{"compound": "NaCu4Se2S2", "space_group": "P3m1, #156", "method": "PET-OMat-S (machine-learned potential)", "remark": "doubtful: the cell and its end members may not have kept one structure", "ΔE_mix vs. P-3m1 NaCu4S4 and P-3m1 NaCu4Se4 [meV atom⁻¹]": 13.03}